Within r²SCAN on HSE06 geometries, Ta in an interstitial position (Ta_i) in diamond cubic Si [Fd-3m] (charge +1, spin 1, about C3v symmetry, nucleus: Si with 4 Si at 2.33 to 2.36 Å, 4.82 Å from the atom with the most spin, mean of 3 alike) (remark: the ground state is unsure; sensitive to the k-mesh; the isotropic part lacks core polarization) is found to have an isotropic ²⁹Si hyperfine coupling a of -15.7 MHz and an axial ²⁹Si hyperfine coupling b (A∥ = a + 2b) of -1.69 MHz.